First-principles data

Formula  Symmetry  System  Method  Result
orthorhombic Ga2Zr  Cmcm  -  r²SCAN  minimum optical phonon frequency ω_min at the Γ point (imaginary modes negative) 71.79 1/cm
1T-TiS2  P-3m1  +2% uniaxial strain along [11-20]  r2SCAN+D3(BJ)  minimum optical phonon frequency ω_min at the Γ point (imaginary modes negative) 128.8 1/cm
rhombohedral Ag2O6TeZr  R3  -  MACE-MPA-0 (machine-learned potential)  minimum optical phonon frequency ω_min at the Γ point (imaginary modes negative) 55.94 1/cm
tetragonal BaBiHMg  P4/nmm  -  GGA-PBEsol  minimum optical phonon frequency ω_min at the Γ point (imaginary modes negative) 58.84 1/cm
tetragonal BaGa2GeZn  I-4m2  -  GGA-PBEsol  minimum optical phonon frequency ω_min at the Γ point (imaginary modes negative) 35.01 1/cm; phonon-limited basal-plane resistivity at room temperature 31.31 micro-ohm cm; phonon-limited electrical resistivity ρ_c at room temperature 66.32 micro-ohm cm; electron-phonon coupling constant λ 0.541; electron MFP at room temperature 5.818 nm
trigonal F6KNaTi  P312  under biaxial strain of +2% in the (10-10) plane  GGA-PBEsol  minimum optical phonon frequency ω_min at the Γ point (imaginary modes negative) 64.38 1/cm; orientationally averaged electronic relative permittivity ε_r,∞ 2.003; static refractive index n(0) averaged over directions 1.415
monoclinic GaLi2Mg2O6Tl  C2  -  r2SCAN+D3(BJ)  minimum optical phonon frequency ω_min at the Γ point (imaginary modes negative) 131.0 1/cm; orientationally averaged electronic relative permittivity ε_r,∞ 3.985; static refractive index n(0) averaged over directions 1.996
purple plague (Al2Au)  -  under biaxial strain of +2.4% in the (001) plane  r²SCAN  minimum optical phonon frequency ω_min at the Γ point (imaginary modes negative) 216.1 1/cm